Computed values

## gaseous LaI3⁻, doublet, anion of: lanthanum triiodide
ωB97X-D3(BJ) results
harmonic vibrational frequency of mode 1 of 6 (ascending order): 22 cm^-1
harmonic vibrational frequency of mode 2 of 6 (ascending order): 30 cm^-1
harmonic vibrational frequency of mode 3 of 6 (ascending order): 32 cm^-1
harmonic vibrational frequency of mode 4 of 6 (ascending order): 127 cm^-1
harmonic vibrational frequency of mode 5 of 6 (ascending order): 186 cm^-1
harmonic vibrational frequency of mode 6 of 6 (ascending order): 186 cm^-1

## neutral Co atom interacting with a neutral Br atom in vacuum, lowest electronic state found, spin-unrestricted
scalar-relativistic r2SCAN results
expectation value of the S² operator with the atoms 1.2 Å apart: 2.01
expectation value of the S² operator with the atoms 1.3 Å apart: 2.01
expectation value of the S² operator with the atoms 1.4 Å apart: 2.01
expectation value of the S² operator with the atoms 1.5 Å apart: 2.01
expectation value of the S² operator with the atoms 1.6 Å apart: 2.01
expectation value of the S² operator with the atoms 1.8 Å apart: 2.01

## GaAs [F-43m], ordered substitutional alloy with P occupying 1/8 of the As sites, neutral Ga8As7P cell of symmetry F-43m, in tension along [111], other stresses relaxed
r2SCAN results
bond distance r_Ga–P (bond with the largest elongation, ε_tensile = 0%): 2.397 Å
bond distance r_Ga–P (bond with the largest elongation, ε_tensile = 1%): 2.413 Å
bond distance r_Ga–P (bond with the largest elongation, ε_tensile = 2.5%): 2.438 Å
bond distance r_Ga–P (bond with the largest elongation, ε_tensile = 5%): 2.486 Å
bond distance r_Ga–P (bond with the largest elongation, ε_tensile = 7.5%): 2.543 Å
bond distance r_Ga–P (bond with the largest elongation, ε_tensile = 10%): 2.609 Å

## Al segregant at the N-terminated Ru(0001)/TiN(111) coincidence interface, one solute atom per 1.01 nm², matched at 16:13 surface cells, rotated by 13.9°, TiN strained by 0.3% and 0.3%
r2SCAN results
remark: this method missed its lab check; an idealized interface, with no sites tried inside the TiN
Rice-Wang ΔW_sep per solute, solute retained on the cleaved TiN surface (< 0 embrittling): -0.42 eV
W_sep(segregated) − W_sep(clean) per unit area, solute on the TiN fracture surface: -0.07 J m-2

## Zr(CH2)(CH3)Cp2 adsorbed on Si-terminated ZrSi2(021) (axes c < a < b)
rev-vdW-DF2 results
remark: this method missed its lab check
formation energy (reference species: Zr(s), CH4(g), H2(g)): 9.31 eV

## gaseous BH2Et, name: ethylborane
ωB97M-V//ωB97X-D3(BJ) results
contribution of carbon 2p atomic orbitals to the molecular orbital that loses an electron on vertical ionization: 48 %
contribution of hydrogen 1s atomic orbitals to the molecular orbital that loses an electron on vertical ionization: 29 %
contribution of boron 2p atomic orbitals to the molecular orbital that loses an electron on vertical ionization: 18 %
√⟨r²⟩ of the orbital emptied upon vertical ionization: 1.7 Å

## amorphous In-Zn mixed oxide with a molar In-to-Zn ratio of 1:3, O atom (neighbours Zn at 1.98 Å (which has 3 O), Zn at 1.98 Å (4 O), Zn at 2.00 Å (4 O), In at 2.13 Å (6 O); 3.24 Å from the defect) at interstitial H (charge -1; as H on metal; nearest metals Zn at 1.6 Å, Zn at 1.7 Å, Zn at 2.6 Å, Zn at 2.6 Å and Zn at 2.8 Å)
LAK ΔSCF on r2SCAN geometries results
remark: not checked against measurements; a learned potential made the glass; usually not the lowest form at this charge; includes a lasting rearrangement of the glass; without the cell's charged background, about 0.2 eV higher per unit of positive charge
O 1s core-level shift (CLS) from the mean O binding energy in the pristine film: 0.59 eV

## C at the S site of a free-standing 2H-phase Janus WSSe monolayer
HSE06 results
remark: such sites, shapes and spins missed their lab check
total spin magnetisation (q = -1): 1 μ_B
nearest-neighbour C–W distance in charge state -1: 2.04 Å
C Bader charge, charge state -1: -1.10 e
total spin magnetisation (q = -2): 0.0 μ_B
nearest-neighbour C–W distance in charge state -2: 2.01 Å
C Bader charge, charge state -2: -1.20 e

## isolated Al2O3(001) slab of 3 cation layers built from the θ phase (C2/m), indexed on a 11.8 × 2.9 × 5.6 Å cell, bare
r2SCAN+rVV10 results
remark: not checked against measurements; the k-mesh can miss a band edge
χ (from bulk CBM, face with higher E_vac): 2.80 eV
E_vac − E_CBM(bulk) at the face with the lower vacuum level: 2.16 eV

## amorphous indium gallium zinc oxide with an atomic ratio of In:Ga:Zn = 1:2:1, In atom (bonded to 5 O; 3.50 Å from the defect) at an O vacancy holding two H (charge +2; as one H on metal and a hydroxyl; the missing O was bonded to 1 In, 2 Ga and 1 Zn; nearest metals Zn at 1.8 Å, In at 2.0 Å, Ga at 2.4 Å, Ga at 2.8 Å and Ga at 3.2 Å)
LAK on r2SCAN geometries results
remark: such values missed their lab check, which had only other elements; a learned potential made the glass; includes a lasting rearrangement of the glass
¹¹⁵In NMR quadrupolar coupling parameter C_Q: 270 MHz

## Ti(0001) with 0.8 Br/nm² on the terrace, etch step *TiBr2 + *Br → TiBr3(g) (the Ti is an adatom, and takes Br from the terrace), 1.19 nm² cell
RPBE//r2SCAN+rVV10 results
remark: not checked against measurements; its electronic state is in doubt; other bonds change too; r2SCAN+rVV10's magnetism here may be an artefact; the open-shell product is less sure
reaction energy including product desorption: 3.78 eV
desorption energy of the volatile product: 3.55 eV
energy to desorb the gaseous product from its lowest-energy adsorbed form found: 3.48 eV

## gas-phase dissociative ionization e⁻ + Sn(OH)(dmap) → Sn(OH)⁺ + dmap + 2 e⁻, dmap: 1-dimethylamino-2-propoxo
r2SCAN-D4//ωB97X-D3(BJ) results
remark: not checked against measurements
0 K thermochemical threshold energy: 10.66 eV

## monoclinic HfO2 [P21/c], F on O's site next to N on O's site, charge -1, spin 1/2, on the O site with 4 Hf at a mean 2.20 Å and the O site with 3 Hf at a mean 2.08 Å, about C1 symmetry, nucleus: Hf with 7 O at 2.05 to 2.26 Å, 5.65 Å from the atom with the most spin
PBEsol on HSE06 geometries results
spin-up minus spin-down electron count in the atom's Voronoi cell: 0.016 electrons

## a free-standing (112) film of 6 cation layers cut from anatase (I41/amd) TiO2, with 1 HF taken up on each face per 29 Å² cell
LDA on r2SCAN+rVV10 geometries results
remark: not checked against measurements
E_surf (mean of both faces, relative to the crystal and free HF at 0 K): 0.09 J m-2
ΔE per adsorbed HF with respect to the clean film (negative when adsorption is favored): -1.826 eV

## sinoite (Si2N2O), Cu on the Si site (Cu_Si), charge -1, spin 1, about C1 symmetry, nucleus: N with 2 Si at 1.68 to 1.69 Å and 1 Cu at 1.91 Å, 1.91 Å from the atom with the most spin
r2SCAN on HSE06 geometries results
remark: in a test radical the isotropic part was over 25% off the all-electron value
isotropic part of the nitrogen-14 hyperfine tensor: 24.7 MHz
b(¹⁴N) in A∥ = a + 2b: 5.60 MHz

## Ru [P63/mmc], Ru-site Cu at the energy barrier top for 1/3[-12-10] shear on (10-10)
RPBE on r2SCAN geometries results
remark: not checked against measurements; the reference site may not be converged
segregation energy at the site closest to the fault plane (negative = bound): -0.265 eV
ΔE_seg (most favorable site near the fault, negative = segregation favored): -0.355 eV